{"compound": "Br–Pd pair (neutral atoms, isolated)", "system": "lowest electronic state found", "method": "scalar-relativistic r2SCAN", "energy of the next electron configuration found above the lowest at 0.35 Å separation [eV]": 0.12, "energy of the next electron configuration found above the lowest at 0.45 Å separation [eV]": 0.74, "energy of the next electron configuration found above the lowest at 1.1 Å separation [eV]": 0.38, "energy of the next electron configuration found above the lowest at 1.2 Å separation [eV]": 0.18, "energy of the next electron configuration found above the lowest at 1.3 Å separation [eV]": 0.51, "energy of the next electron configuration found above the lowest at 1.4 Å separation [eV]": 0.65}